Computed values

When RbOsF6 (space group R-3m) is calculated with vdW-DF-C09, the formation energy is -2.35 eV per atom. When trigonal TiAgNaF6 (space group P312) is calculated with LDA, the formation energy is -2.88 eV per atom. When NaTl4Br3I2 (space group C2/m) is calculated with PET-MAD-S 1.6 (machine-learned potential), the lowest optical phonon at the zone centre (negative if imaginary) is 21.90 cm⁻¹. We ran GW (G0W0@r2SCAN) on monoclinic PbCaSr2Te4 (space group P2/m) (+1% [001] uniaxial strain) and found that its calculated smallest direct gap is 3.089 eV. When tetragonal AlGaSrSe4 (space group P4/nbm) is calculated with PET-OMat-S (machine-learned potential), the elastic constant C44 is 15.36 GPa, the Poisson's ratio (Hill average) is 0.246, the longitudinal speed of sound in a polycrystal is 3.324 km/s, the transverse speed of sound in a polycrystal is 1.930 km/s and the elastic Debye temperature is 210.5 K. When trigonal Ga4P2AsSb (space group P3m1) is calculated with r2SCANh, the calculated band gap is 0.37 eV. We ran r2SCAN on trigonal Pt9TiHf2 (space group P-3m1) (-2.25% (0001) biaxial strain, out-of-plane dimension fixed) (remark: without LO-TO splitting) and found that its highest zone-center phonon frequency is 214 cm⁻¹. We ran HSE06 on hexagonal Ti6BSb2 (space group P-62m) and found that its elastic constant C33 is 220.2 GPa, its elastic constant C44 is 99.44 GPa, its Poisson's ratio (Hill average) is 0.233, its longitudinal speed of sound in a polycrystal is 6.535 km/s, its transverse speed of sound in a polycrystal is 3.855 km/s and its elastic Debye temperature is 500.2 K. We ran TASK on hexagonal Al2AuAgO4 (space group P-6m2) and found that its calculated band gap is 1.12 eV. When tetragonal PdRh2Zr (space group P4/mmm) is calculated with PBEsol (remark: without LO-TO splitting), the highest zone-center phonon frequency is 217 cm⁻¹. When tetragonal Hf5BN4 (space group I4/m) is calculated with HSE06, the lowest optical phonon at the zone centre (negative if imaginary) is 126.6 cm⁻¹. We ran LDA on triclinic PtNa2I2Br4 (space group P-1) and found that its volume is 27.8 Å³ per atom. When ScInZr2C4 (space group Cmmm) (on the lattice of ScInZr2N4) is calculated with PBEsol, the resistivity at 300 K is 26.9 μΩ cm. We ran rev-vdW-DF2 on orthorhombic SnTaV2 (space group Cmcm) (-2.25% biaxial strain parallel to (001)) and found that its density of states within about 0.2 eV of the Fermi level is 0.925 states/eV per atom. When Hg2Mg2Se3Te (space group P-4m2) (+0.8% biaxial strain in the (100) plane) is calculated with r2SCAN, the volume is 29.5 Å³ per atom. We ran PBEsol on tetragonal InTiSc2O (space group P4/mmm) and found that its formation energy is -1.45 eV per atom. When orthorhombic Ga3Mo3Nb3Ti2Sc (space group Cmm2) is calculated with r2SCAN, the density of states within about 0.4 eV of the Fermi level is 0.527 states/eV per atom, the highest zone-centre vibration of the computed cell is 290.8 cm⁻¹ and the energy of mixing from TiNbMoGa and ScNbMoGa in the P4mm structure is 6.148 meV/atom. We ran HSE06 on MoCo2Au2 (space group P-3m1) and found that its calculated band gap is 0.00 eV. We ran PBEsol on rhombohedral CaSrC2O6 (space group R-3) and found that its hole mass (harmonic mean over directions) is 2.511 m_e, its shear modulus (Hill average) is 26.77 GPa, its Young's modulus (Hill average) is 71.70 GPa, its highest zone-centre vibration of the computed cell is 1431 cm⁻¹, its Poisson's ratio (Hill average) is 0.339 and its longitudinal speed of sound in a polycrystal is 5.934 km/s. We ran r2SCAN on orthorhombic Zr4CN (space group Cmmm) (-2% biaxial strain parallel to (010)) and found that its lowest optical phonon at the zone centre (negative if imaginary) is 57.59 cm⁻¹. We ran PBEsol on Sc3Ir2Ag (space group Cmmm) (on the lattice of Sc3Ir2Cu) and found that its electron-phonon coupling constant λ is 0.248 and its electrons' mean free path at 300 K is 11.61 nm. When tetragonal RuNbTa2 (space group P4/mmm) is calculated with r2SCAN+SOC, the density of states within about 0.4 eV of the Fermi level is 0.530 states/eV per atom. When NaBiF6 (space group R-3) is calculated with PBEsol+D3(BJ), the mean electron effective mass is 1.14 electron masses. When monoclinic SnAuAg4 (space group C2) (-1.2% [001] uniaxial strain) is calculated with r2SCAN, the volume is 18.2 Å³ per atom.